According to r2SCAN meta-GGA, Ti4Ta2Nb in P-1 has a magnetic moment per atom of 0.00 μB/atom.